DFT results

At the HSE06-D3(BJ)//r2SCAN+rVV10 level, the etch step H2O2(g) → H2O (near the surface, with no covalent bond to it) + O (on a further Si and a further H), with the surface's Si-H parted (the first reaction of H2O2 near the Si-H end group's bond of (*Si)3SiH) on Si(111) with one H on each top Si atom (1.15 nm^2 surface supercell) (remark: r2SCAN+rVV10 missed its lab check on barriers; another bond may react more easily) shows a reaction barrier with respect to the adsorbed reactant of 1.23 eV, an ETS relative to the separated reactants of 1.06 eV, a backward reaction barrier of 5.54 eV and an overall activation barrier (maximum energy increase from any state to a subsequent one) of 1.23 eV.